Simulation summary

GGA-PBEsol run on Sb3GaPAs3 [Cm], keeping the In3GaPAs3 lattice finished: mean NN distance = 2.540 angstrom, mean distance d_avg of the 4 nearest atoms from the Sb site = 2.832 angstrom